Simulation summary

Within PBEsol (partly with r²SCAN force constants) + T-matrix, In on C's site in 3C-SiC in F-43m (charge +2, 3 unpaired electrons) (remark: not checked against measurements; the defect's scattering is probably a little low; a weak resonance can come from the cell's size; leaves out scattering by the defect's spin or reorientation; from a small supercell, whose images affect the defect strongly) is found to have a resonance frequency for phonon scattering of 2.6 THz.